{"formula": "amorphous indium gallium zinc oxide with an atomic ratio of In:Ga:Zn = 2:1:3", "case": "O atom (neighbours Zn at 2.01 Å (which has 4 O), Zn at 2.04 Å (5 O), In at 2.12 Å (5 O), In at 2.15 Å (5 O); 2.12 Å from the defect) at an O vacancy (charge +2; the missing O was bonded to 1 In, 1 Ga and 2 Zn; nearest metals Zn at 1.8 Å, In at 2.1 Å, Zn at 2.5 Å, Ga at 2.7 Å and Zn at 3.1 Å), 1 eV broadening, energies calibrated against the measured ZnO peak", "xc": "r2SCAN with a full core hole", "remark": "such values missed their lab check; a learned potential made the glass; includes a lasting rearrangement of the glass", "photon energy of the 5th of 5 absorption maxima at the oxygen K edge [eV]": 545.9}
{"formula": "a-Ga-Zn-O (cation ratio Ga:Zn = 1:5)", "case": "O atom (neighbours Ga at 1.88 Å (which has 4 O), Zn at 1.96 Å (4 O), Zn at 2.09 Å (4 O), Zn at 2.18 Å (4 O); 2.66 Å from the defect) at an O vacancy (charge +2; the missing O was bonded to 1 Ga and 2 Zn; nearest metals Zn at 2.3 Å, Zn at 2.6 Å, Zn at 2.7 Å, Zn at 2.7 Å and Ga at 3.1 Å), 1 eV broadening, energies calibrated against the measured ZnO peak", "xc": "r2SCAN with half a core hole", "remark": "such values missed their lab check; a learned potential made the glass; includes a lasting rearrangement of the glass", "photon energy of the 5th of 5 absorption maxima at the oxygen K edge [eV]": 542.5}
{"formula": "amorphous In-Ga-Zn oxide (In:Ga:Zn = 1:3:2)", "case": "O atom (neighbours Ga at 1.87 Å (which has 4 O), Zn at 1.88 Å (3 O), In at 2.07 Å (5 O); 3.83 Å from the defect) at an O vacancy (charge 0; the missing O was bonded to 2 In, 1 Ga and 1 Zn; nearest metals In at 1.8 Å, Zn at 1.9 Å, In at 2.3 Å, Zn at 3.2 Å and Ga at 3.2 Å), 1 eV broadening, energy scale calibrated to ZnO's measured peak", "xc": "r2SCAN with half a core hole", "remark": "such values missed their lab check; a learned potential made the glass; includes a lasting rearrangement of the glass", "photon energy of the 5th of 5 absorption maxima at the oxygen K edge [eV]": 547.2}